Computed values

compound; case; theory; remark; Eb to reach the tetragonal phase [meV per formula unit]
polar orthorhombic (Pca21) Hf₀.₅Zr₀.₅O₂ with Ho on 18.8% of the cation sites and compensating vacancies on 4.69% of the O sites; no applied stress, one quasirandom Hf₁₃Zr₁₃Ho₆O₆₁ supercell, single-domain homogeneous reversal by way of the T phase (P4_2/nmc); HSE06 on r²SCAN+rVV10 geometries; "not checked against measurements; the polar phase is strongly distorted; a more distorted form of the stress-free polar phase is lower; the tetragonal structure is distorted; the reversed state isn't stable"; 6.2
polar orthorhombic (Pca21) Hf0.5Zr0.5O2 with Al on 6.25% of the cation sites and P on 6.25% of the cation sites; stress-free, one quasi-random Hf14Zr14Al2P2O64 cell, uniform polarization reversal through the tetragonal structure; HSE06 on r²SCAN+rVV10 geometries; "not checked against measurements; the tetragonal structure is distorted; the reversed state isn't stable"; 11.3
polar orthorhombic (Pca21) ZrO2 with Ga on 6.25% of the cation sites and compensating vacancies on 1.56% of the O sites; (111) film at 0% biaxial strain, one quasi-random Zr30Ga2O63 cell, uniform polarization reversal through the tetragonal structure; r²SCAN+rVV10; "not checked against measurements; the reversed state isn't stable"; 10.2
polar orthorhombic (Pca21) Hf₀.₅Zr₀.₅O₂ with Ba on 3.12% of the cation sites and compensating vacancies on 1.56% of the O sites; biaxially strained (+1%) (111) film, single Zr₁₆Hf₁₅BaO₆₃ SQS, coherent polarization reversal through the tetragonal structure; HSE06 on r²SCAN+rVV10 geometries; "not checked against measurements; the reversed state isn't stable"; 40.5
polar orthorhombic (Pca21) Hf0.5Zr0.5O2 with Sc on 9.38% of the cation sites and P on 9.38% of the cation sites; stress-free, one quasi-random Hf13Zr13Sc3P3O64 cell, uniform polarization reversal through the tetragonal structure; r²SCAN+rVV10; "not checked against measurements; the tetragonal structure is distorted; the reversed state isn't stable"; 5.8
polar orthorhombic (Pca21) ZrO₂ with Ho on 12.5% of the cation sites and compensating vacancies on 3.12% of the O sites; no applied stress, one quasirandom Zr₂₈Ho₄O₆₂ supercell, single-domain homogeneous reversal by way of the T phase (P4_2/nmc); r²SCAN+rVV10; "not checked against measurements; a more distorted form of the stress-free polar phase is lower; the reversed state isn't stable"; 5.7